Simulation summary

| formula | space group | case | method | remark | result |
|---|---|---|---|---|---|
| interstitial H in amorphous SnO2 | - | 156-atom sample no. 6 | HISS | a learned potential made the glass; not checked against measurements | position of the (+1/-1) defect level below the bottom of the conduction band (energetically most favourable site for each charge, hydride centres only at -1) -0.88 eV; defect level +1/-1 below E_C (positive = below the CBM), with each charge state at its minimum-energy site -0.27 eV |
| aluminum antimonide (AlSb) | F-43m | hafnium substitutional on aluminum, charge state +1, free-carrier scattering neglected, defect concentration 1 × 10²⁰ cm⁻³ | PBEsol (partly with r²SCAN force constants) + T-matrix and Boltzmann transport | the same calculation in r2SCAN missed its lab check on dopants that give free carriers | mean rate of pure mass-difference scattering of phonons by defects at 0.5 THz 0.15 ns⁻¹; mean rate of pure mass-difference scattering of phonons by defects at 1 THz 7.1 ns⁻¹; mean rate of pure mass-difference scattering of phonons by defects at 1.5 THz 69 ns⁻¹; mean rate of pure mass-difference scattering of phonons by defects at 2 THz 25 ns⁻¹; mean rate of pure mass-difference scattering of phonons by defects at 3 THz 8.0 ns⁻¹ |
| amorphous InZnO_x (In/Zn = 1/2) | - | O atom (bonded to 1 In and 4 Zn at 2.01 to 2.29 Å), defect-free quenched configuration #6 | DFT (r2SCAN) | such values missed their lab check; a learned potential made the glass | ¹⁷O QCC (C_Q) 1.44 MHz; quadrupole asymmetry parameter η 0.44 |
| amorphous InGaO_x (In/Ga = 3/1) | - | In atom (bonded to 6 O; to 5 O without the defect; 3.76 Å from the defect) at an O vacancy with one H 2.3 Å away (charge -1; as H on metal; the missing O was bonded to 3 In; the metals nearest to the vacant site are In at 1.3 Å, In at 2.0 Å, In at 2.5 Å, In at 3.7 Å and In at 3.8 Å) | LAK on r²SCAN geometries | such values missed their lab check, which had only other elements; a learned potential made the glass; the structure isn't a minimum in HSE06; it may ionize in a larger cell; metals trap two of the electrons, and in HSE06 such forms are almost never as stable as charge +1 | indium-115 quadrupolar coupling C_Q -341 MHz |
| reaction Ru(dmbd)(CO)3(g) + 6 AlH3(N(CH3)3)(g) → RuAl6(s) + 6 N(CH3)3(g) + 2 CH3CHCH2(g) + 3 CO(g) + 8 H2(g) | - | dmbd: 2,3-dimethylbutadiene | rev-vdW-DF2 | this method missed its lab check, putting depositions too far uphill | ΔE_el for the reaction 0.61 eV; ΔG_rxn (200 °C, each gas at 1 bar) -7.26 eV; ΔG_rxn (300 °C, each gas at 1 bar) -8.80 eV; ΔG_rxn (400 °C, each gas at 1 bar) -10.35 eV |
| silicon carbide (SiC) | P6_3mc | cleavage along the (0001) plane, wurtzite phase, 1.90 Å gap between atomic planes at the cut, one surface ending in Si, the other in C | DFT (r2SCAN) | not checked against measurements | ideal cleavage strength (rigid separation) 57.6 GPa; critical opening δ_c at peak cohesive stress 0.53 angstrom |
| monoclinic zirconia | P2_1/c | gallium substitutional on zirconium, charge +1, spin 1, about C1 symmetry, nucleus: O with 1 Ga at 1.98 Å and 3 Zr at 2.24 to 2.41 Å, 2.86 Å from the atom with the most spin | hybrid DFT (HSE06) | a lower, rearranged state exists | p-orbital spin population in the atom's PAW sphere 0.048 electrons |
| zinc on the aluminum site near the interface of a-Al2O3 on a-In3GaZn2O8 | - | layer: amorphous Al2O3, distance from interface 1: 0.3 Å, bonded atoms: 4 O | hybrid DFT (HSE06) | one site in one model | integrated spin density in charge state -1 0.00 Bohr magnetons; shortest bond distance from the Zn atom, to a neighbouring O, charge state -1 1.932 angstrom; Q(Zn) from IAO analysis, charge state -1 1.55 e |
| Si(100)-(2×1), with one H on each dimer atom | - | band of the skeletal bend at C bonded to two C and Si (mixed with the skeletal bend at CH bonded to two C; one mode per cell) at the reacting site after the step Si-H* + SiPh(OMe)3 → Si-SiPh(OMe)2* + MeOH, 1.2 nm² cell | r²SCAN+rVV10 | not checked against measurements; the product may have lower forms | IR intensity per cell with the field normal to the surface 0.0 km/mol |
| amorphous InGaZnO4 (cooled at 3 K/ps) | - | Zn atom (bonded to 4 O; 3.30 Å from the defect) at an O vacancy with one H 3.4 Å away (charge -1; as H on metal; the missing O was bonded to 2 Ga and 2 Zn; the metals nearest to the vacant site are Zn at 1.3 Å, Zn at 1.6 Å, Ga at 2.3 Å, In at 2.8 Å and Ga at 3.2 Å) | LAK on r²SCAN geometries | such values missed their lab check; a learned potential made the glass; it may ionize in a larger cell; metals trap two of the electrons, and in HSE06 such forms are almost never as stable as charge +1 | C_Q (e²qQ/h) of ⁶⁷Zn -14.6 MHz |
| bare Mo(110) slab | - | C atom (bonded to O and 2 C, and to Mo of the surface; one of 2 alike) of intact adsorbed 2,2,6,6-tetramethyl-3,5-heptanedione (enol), θ = 0.65 nm⁻² | PBEsol ΔSCF on r²SCAN+rVV10 geometries | its lab check passed, but had no case like this | C 1s binding energy (referenced to the Fermi level, calibrated to one measured line) 285.31 eV |
| clean InN(10-10) | - | reaction GeH4(g) → GeH3* + H* (dissociative adsorption; GeH3 goes to the N atom and H to the In atom) at two top atoms that face each other across a trough (bare In and bare N), 1.61 nm² cell | rev-vdW-DF2//r²SCAN+rVV10 | r2SCAN+rVV10 missed its lab check on barriers | E_a (relative to the adsorbed state) 0.21 eV; E_TS relative to separated reactants -0.16 eV; activation energy of the reverse reaction 1.12 eV; overall energy barrier (largest rise from any state to a later one) 0.21 eV |
| the gas-phase reaction InMe2(NiPr2) → InMe2 + NiPr2 | - | - | a collision-limit estimate on r²SCAN-D4//PBE0-D3(BJ) | not checked against measurements | log10(k∞,max/s⁻¹) at 300 °C -0.7; log10(k∞,max/s⁻¹) at 400 °C 2.5 |
| gaseous TeMe(OtBu) | - | name: (tert-butoxo)(methyl)tellurium | ωB97X-D3(BJ) | - | central atom–ligand distance d(Te–C) 2.115 angstrom; d(Te–O) 1.954 angstrom; θ_C-Te-O 96 deg |
| (2×1)-reconstructed Si0.5Ge0.5(100) surface with each dimer atom terminated by one chlorine atom | - | etch step (*Si)2SiCl2 + Cl2(g) → (*Si)SiCl3 + *SiCl (Cl2 breaking the Si-Si back bond; once the site has reacted with 1 Cl2), attack on the 2.33 Å bond of Si, initial distances to Cl, Cl, Si and Si of 2.04, 2.06, 2.33 and 2.33 Å respectively, 1.22 nm² slab cell | r²SCAN+rVV10 | includes the strain of a crowded layer; its k-points omit Γ, so the gap may be too wide; one random arrangement of the alloy | E_HOMO − E_vac of the slab before reaction -6.28 eV; E_LUMO − E_vac of the slab before reaction -4.86 eV |
| Al cluster of 5 atoms on β-Si3N4(10-10) carrying 4.5 NH2/nm² and 4.5 NH/nm² | - | lowest-energy structure found, unreacted with the surface | rev-vdW-DF2 | the same calculation in r2SCAN+rVV10 missed its lab check; may include a change of the surface itself | energy gain per atom on clustering of isolated adatoms (positive if clustering is favorable) 1.01 eV; dissociation energy for loss of one atom as an isolated adatom 0.93 eV |